Compound  Symmetry  Theory  Result
Zn<sub>3</sub>Rh<sub>2</sub>Ni<sub>2</sub>  C2/m, monoclinic  r2SCAN  mean Bader effective charge Q<sub>B</sub> of Ni -0.07 e; mean Bader effective charge Q<sub>B</sub> of Rh -0.49 e; mean Bader effective charge Q<sub>B</sub> of Zn 0.37 e
HgGd  Pm-3m, cubic  r2SCAN  mean Bader effective charge Q<sub>B</sub> of Gd 1.35 e; mean Bader effective charge Q<sub>B</sub> of Hg -1.35 e
HfAg<sub>2</sub>BaF<sub>8</sub>  P2/m, monoclinic  r2SCAN  mean Bader effective charge Q<sub>B</sub> of Ag 0.80 e; mean Bader effective charge Q<sub>B</sub> of Ba 1.73 e; mean Bader effective charge Q<sub>B</sub> of Hf 2.91 e; mean Bader effective charge Q<sub>B</sub> of F -0.78 e
Al<sub>2</sub>Au<sub>2</sub>Ag<sub>7</sub>  C2/m, monoclinic  r2SCAN  mean Bader effective charge Q<sub>B</sub> of Ag -0.13 e; mean Bader effective charge Q<sub>B</sub> of Au -1.17 e; mean Bader effective charge Q<sub>B</sub> of Al 1.62 e
MoFe<sub>2</sub>Ba<sub>3</sub>O<sub>9</sub>  P-3m1, trigonal  r²SCAN+U  mean Bader effective charge Q<sub>B</sub> of Ba 1.59 e; mean Bader effective charge Q<sub>B</sub> of Fe 1.88 e; mean Bader effective charge Q<sub>B</sub> of Mo 2.85 e; mean Bader effective charge Q<sub>B</sub> of O -1.27 e
CsCu2F5  P21/c  r²SCAN+U  mean Bader effective charge Q<sub>B</sub> of Cs 0.93 e; mean Bader effective charge Q<sub>B</sub> of Cu 1.42 e; mean Bader effective charge Q<sub>B</sub> of F -0.76 e
AlSrBa<sub>2</sub>Ge<sub>2</sub>  Ibam, orthorhombic  r2SCAN  mean Bader effective charge Q<sub>B</sub> of Ba 1.04 e; mean Bader effective charge Q<sub>B</sub> of Sr 1.18 e; mean Bader effective charge Q<sub>B</sub> of Al 1.21 e; mean Bader effective charge Q<sub>B</sub> of Ge -2.24 e
C<sub>18</sub>H<sub>14</sub>F<sub>6</sub>N<sub>2</sub>  P2<sub>1</sub>/c, monoclinic  r²SCAN+rVV10  mean Bader effective charge Q<sub>B</sub> of C 0.32 e; mean Bader effective charge Q<sub>B</sub> of H 0.07 e; mean Bader effective charge Q<sub>B</sub> of N -1.29 e; mean Bader effective charge Q<sub>B</sub> of F -0.68 e
CoMgKCl<sub>6</sub>  P312, trigonal  r²SCAN+U+rVV10  mean Bader effective charge Q<sub>B</sub> of K 0.88 e; mean Bader effective charge Q<sub>B</sub> of Mg 1.73 e; mean Bader effective charge Q<sub>B</sub> of Co 1.22 e; mean Bader effective charge Q<sub>B</sub> of Cl -0.64 e
URhSi  Pnma  r2SCAN  mean Bader effective charge Q<sub>B</sub> of U 1.31 e; mean Bader effective charge Q<sub>B</sub> of Rh -1.05 e; mean Bader effective charge Q<sub>B</sub> of Si -0.25 e
CoFe<sub>4</sub>  I4/m, tetragonal  r2SCAN  mean Bader effective charge Q<sub>B</sub> of Fe 0.06 e; mean Bader effective charge Q<sub>B</sub> of Co -0.26 e
Na4Sb3AsSe8  R-3m  r²SCAN+rVV10  mean Bader effective charge Q<sub>B</sub> of Na 0.85 e; mean Bader effective charge Q<sub>B</sub> of Sb 1.08 e; mean Bader effective charge Q<sub>B</sub> of As 0.71 e; mean Bader effective charge Q<sub>B</sub> of Se -0.92 e
thorium dodecaboride  Fm-3m, cubic  r2SCAN  mean Bader effective charge Q<sub>B</sub> of Th 2.06 e; mean Bader effective charge Q<sub>B</sub> of B -0.17 e
Fe<sub>5</sub>MoHf<sub>6</sub>  Cmmm, orthorhombic  r2SCAN  mean Bader effective charge Q<sub>B</sub> of Hf 1.23 e; mean Bader effective charge Q<sub>B</sub> of Mo -1.22 e; mean Bader effective charge Q<sub>B</sub> of Fe -1.23 e
Ir<sub>3</sub>Ti<sub>4</sub>  P-1, triclinic  r2SCAN  mean Bader effective charge Q<sub>B</sub> of Ti 1.33 e; mean Bader effective charge Q<sub>B</sub> of Ir -1.77 e
AgIr<sub>2</sub>La<sub>4</sub>  R-3m, rhombohedral  r²SCAN+rVV10  mean Bader effective charge Q<sub>B</sub> of La 1.21 e; mean Bader effective charge Q<sub>B</sub> of Ir -1.93 e; mean Bader effective charge Q<sub>B</sub> of Ag -0.98 e
GaAuNi<sub>2</sub>  P4/mmm, tetragonal  r2SCAN  mean Bader effective charge Q<sub>B</sub> of Ni 0.04 e; mean Bader effective charge Q<sub>B</sub> of Au -0.69 e; mean Bader effective charge Q<sub>B</sub> of Ga 0.60 e
Cu<sub>11</sub>P<sub>3</sub>  Amm2, orthorhombic  r2SCAN  mean Bader effective charge Q<sub>B</sub> of Cu 0.17 e; mean Bader effective charge Q<sub>B</sub> of P -0.64 e
Pt<sub>2</sub>IrV  P4/mmm, tetragonal  r2SCAN  mean Bader effective charge Q<sub>B</sub> of V 1.40 e; mean Bader effective charge Q<sub>B</sub> of Ir -0.39 e; mean Bader effective charge Q<sub>B</sub> of Pt -0.50 e
NaC<sub>6</sub>O<sub>2</sub>Br<sub>4</sub>  P2<sub>1</sub>/c, monoclinic  r²SCAN+rVV10  mean Bader effective charge Q<sub>B</sub> of Na 0.90 e; mean Bader effective charge Q<sub>B</sub> of C 0.28 e; mean Bader effective charge Q<sub>B</sub> of O -1.24 e; mean Bader effective charge Q<sub>B</sub> of Br -0.02 e
Pd<sub>5</sub>ScS  P4/mmm, tetragonal  r2SCAN  mean Bader effective charge Q<sub>B</sub> of Sc 1.69 e; mean Bader effective charge Q<sub>B</sub> of Pd -0.25 e; mean Bader effective charge Q<sub>B</sub> of S -0.45 e
Ru<sub>5</sub>ZrHf<sub>2</sub>B<sub>2</sub>  P4/mbm, tetragonal  r2SCAN  mean Bader effective charge Q<sub>B</sub> of Hf 1.72 e; mean Bader effective charge Q<sub>B</sub> of Zr 1.48 e; mean Bader effective charge Q<sub>B</sub> of Ru -0.86 e; mean Bader effective charge Q<sub>B</sub> of B -0.31 e
InSr<sub>2</sub>Si<sub>2</sub>  Cmmm, orthorhombic  r2SCAN  mean Bader effective charge Q<sub>B</sub> of Sr 1.32 e; mean Bader effective charge Q<sub>B</sub> of In -0.80 e; mean Bader effective charge Q<sub>B</sub> of Si -0.92 e
C<sub>20</sub>H<sub>20</sub>Cu<sub>5</sub>N<sub>6</sub>O<sub>14</sub>  P-1, triclinic  r²SCAN+rVV10  mean Bader effective charge Q<sub>B</sub> of Cu 1.21 e; mean Bader effective charge Q<sub>B</sub> of C 0.42 e; mean Bader effective charge Q<sub>B</sub> of O -1.22 e; mean Bader effective charge Q<sub>B</sub> of N -0.56 e; mean Bader effective charge Q<sub>B</sub> of H 0.29 e
NiZr<sub>2</sub>Ge<sub>2</sub>  C2/m, monoclinic  r2SCAN  mean Bader effective charge Q<sub>B</sub> of Zr 1.44 e; mean Bader effective charge Q<sub>B</sub> of Ni -0.71 e; mean Bader effective charge Q<sub>B</sub> of Ge -1.08 e
AgKSe  P4/nmm, tetragonal  r²SCAN+rVV10  mean Bader effective charge Q<sub>B</sub> of K 0.77 e; mean Bader effective charge Q<sub>B</sub> of Ag 0.24 e; mean Bader effective charge Q<sub>B</sub> of Se -1.01 e
ZnPd<sub>2</sub>Y<sub>4</sub>  R-3m, rhombohedral  r2SCAN  mean Bader effective charge Q<sub>B</sub> of Y 1.51 e; mean Bader effective charge Q<sub>B</sub> of Pd -2.40 e; mean Bader effective charge Q<sub>B</sub> of Zn -1.23 e
Sr5Mn2N6  C2/c  r2SCAN  mean Bader effective charge Q<sub>B</sub> of Sr 1.44 e; mean Bader effective charge Q<sub>B</sub> of Mn 1.31 e; mean Bader effective charge Q<sub>B</sub> of N -1.63 e
CoNbP  Pnma, orthorhombic  r2SCAN  mean Bader effective charge Q<sub>B</sub> of Nb 1.24 e; mean Bader effective charge Q<sub>B</sub> of Co -0.09 e; mean Bader effective charge Q<sub>B</sub> of P -1.15 e
SRO  C222<sub>1</sub>, orthorhombic  r2SCAN  mean Bader effective charge Q<sub>B</sub> of Sr 1.66 e; mean Bader effective charge Q<sub>B</sub> of Ru 1.75 e; mean Bader effective charge Q<sub>B</sub> of O -1.14 e
Sn<sub>6</sub>Mg<sub>6</sub>Sr  Immm, orthorhombic  r2SCAN  mean Bader effective charge Q<sub>B</sub> of Sr 1.33 e; mean Bader effective charge Q<sub>B</sub> of Mg 1.49 e; mean Bader effective charge Q<sub>B</sub> of Sn -1.71 e
Bi<sub>4</sub>Zn<sub>2</sub>Ca<sub>3</sub>  C2/m, monoclinic  r²SCAN+rVV10  mean Bader effective charge Q<sub>B</sub> of Ca 1.38 e; mean Bader effective charge Q<sub>B</sub> of Zn 0.05 e; mean Bader effective charge Q<sub>B</sub> of Bi -1.06 e